{"formula": "Ir2AlGe2 (iridium aluminum germanide)", "sg": "P-3m1", "xc": "GGA-PBEsol", "electron-phonon resistivity at 300 K [μΩ cm]": 15.9}
{"formula": "LuSeCl", "sg": "Pmmn", "xc": "r2SCAN+rVV10", "electron effective mass m* [m_0]": 1.05}